DFT results

crystal, space group, case, experimental value, theory, result
Pb4Cd2Se5Te, P-3m1, +0.75% biaxial strain in the (0001) plane, -, HSE, lattice constant a 4.327 Å; lattice constant c 20.86 Å; density 7.738 g/cm³; mean distance to the nearest neighbour 3.019 Å; shortest distance from Te to its first shell of neighbours 3.041 Å; longest distance from Te to its first shell of neighbours 3.041 Å
monoclinic ordered Hg0.25Zn0.5Cd0.25S0.25Se0.75, #8, biaxially strained by +1.5% in the (001) plane, -, HSE, lattice constant a 13.97 Å; lattice constant b 4.178 Å; lattice constant c 7.110 Å; density 5.810 g/cm³; mean distance to the nearest neighbour 2.484 Å; shortest distance from Zn to its first shell of neighbours 2.423 Å
Zr6PtPd, Pm-3, -, -, r²SCAN, lattice constant a 5.458 Å; density 8.670 g/cm³; mean distance to the nearest neighbour 2.786 Å
triclinic Bi5SbWO12, #1, biaxially strained by +1.5% in the (010) plane, -, r²SCAN, lattice constant a 6.851 Å; lattice constant b 6.726 Å; lattice constant c 6.983 Å; density 8.516 g/cm³; mean distance to the nearest neighbour 2.033 Å; shortest distance from Bi to its first shell of neighbours 2.117 Å
monoclinic NbMoSi4, #12, 1.5 GPa, -, r²SCAN, lattice constant a 8.611 Å; lattice constant b 3.220 Å; lattice constant c 6.481 Å; density 6.004 g/cm³; mean distance to the nearest neighbour 2.624 Å; shortest distance from Nb to its first shell of neighbours 2.662 Å
hexagonal ZrCuGe, #194, -, -, r²SCAN, lattice constant a 4.092 Å; lattice constant c 6.757 Å; density 7.708 g/cm³; mean distance to the nearest neighbour 2.543 Å
rhombohedral ordered Mg0.25Zn0.75S0.5Te0.5, #160, -, -, r²SCAN, lattice constant a 4.132 Å; lattice constant c 40.22 Å; density 4.522 g/cm³; mean distance to the nearest neighbour 2.476 Å
tetragonal AgGaSe2, #115, -, "AgGaSe2 (chalcopyrite, I-42d): density 5.84 g/cm³ (X-ray)", r²SCAN, lattice constant a 3.953 Å; lattice constant c 6.351 Å; density 5.614 g/cm³; mean distance to the nearest neighbour 2.488 Å; shortest distance from Ag to its first shell of neighbours 2.638 Å; longest distance from Ag to its first shell of neighbours 2.638 Å